First-principles data

| compound | symmetry | theory | result |
|---|---|---|---|
| tetragonal HfCeGe₂O₈ | I-4m2 | HSE | theoretical min. direct gap 3.82 eV; theoretical SOC-corrected band gap 3.66 eV; theoretical E_g^dir (with SOC) 3.69 eV |
| tetragonal InTiZrSc | P4/nmm | r²SCAN | B_0 83 GPa |
| orthorhombic Ir₆ScY₅ | Cmmm | r²SCAN | L* value 78; a* 6; yellowness (b*) 26; colour coordinate C* (CIELAB) 27 |
| monoclinic PdTa₂Se₄S₂ | C2/m | r²SCAN+rVV10 | intraband plasma frequency 1.79 eV; square root of the mean-square Fermi velocity 4.02 ×10⁵ m/s; λ × ρ_0 72.0 ×10⁻¹⁶ Ω m²; minimum unscreened plasma frequency 0.29 eV; maximum plasma energy ħω_p 2.99 eV; resistivity scaling figure of merit ρλ for the best axis 27.2 ×10⁻¹⁶ Ω m² |
| monoclinic Al(OH)₂Br·2H₂O | C2/c | r²SCAN+rVV10 | effective electron mass at 23° to the a direction 0.42 mₑ; electron mass 23° off the ab-plane normal 0.45 mₑ; electron effective mass along b 0.47 mₑ |
| trigonal Cr₂Rb₃CsO₈ | P-3m1 | r²SCAN | E_hull 54 meV atom⁻¹; cohesion energy 4.43 eV atom⁻¹; theoretical density 3.52 g cm⁻³ |
| monoclinic Sr₂SnO₈H₈ | P2₁/c | r²SCAN+SOC | electronic band gap at the r2SCAN+SOC level 4.64 eV |
| rhombohedral ZnAcGeI | R-3m | HSE | theoretical min. direct gap 0.98 eV; theoretical SOC-corrected band gap 0.81 eV; theoretical E_g^dir (with SOC) 0.93 eV |
| monoclinic Pt₂CoRb₂S₄ | C2/m | r²SCAN+rVV10 | volume per atom 24 Å3/atom |
| monoclinic Ni₂Sr₅ | C2/c | r²SCAN | principal EFG component V_zz at the Ni site -2.42 ×10²¹ V/m²; asymmetry parameter of the electric field gradient at Ni 0.44; magnitude of the Ni quadrupole coupling constant 9.49 MHz; highest-frequency Ni NQR line 4.89 MHz |
| Y2Mg3Ga4 | Cmce | r²SCAN | volume per atom 21 Å3/atom |
| rhombohedral CrAgSe₂ | R3m | r²SCAN shifted to the HSE06 gap | theoretical absorption edge offset above E_g 0.68 eV; direct absorption onset at α = 10 μm⁻¹ 1.99 eV; α_direct at λ = 589 nm 19 per μm; ideal solar cell efficiency for a 0.5 μm thick absorber with direct absorption only 13.9 % |
| monoclinic CuBiIO₆ | C2/c | r²SCAN | absolute local spin moment on Cu including SOC 0.68 Bohr magnetons |
| Ti5Nb5Sn6 | Amm2 | r²SCAN | ρ × λ (worst axis) 80.7 ×10⁻¹⁶ Ω m² |
| tetragonal ZnRa₂N₂ | I4/mmm | r²SCAN | per-atom electron population of the occupied Zn(3d) states 9.9; occupied Zn 3d band centre relative to the VBM -6.99 eV; per-atom electron population of the occupied N(2p) states 4.8; occupied N 2p band centre relative to the VBM -1.64 eV |
| tetragonal AuNi₂Zr | I-4m2 | r²SCAN | imaginary dielectric function ε_2 (interband only) at 3 eV 26; imaginary dielectric function ε_2 (interband only) at 5 eV 6.3 |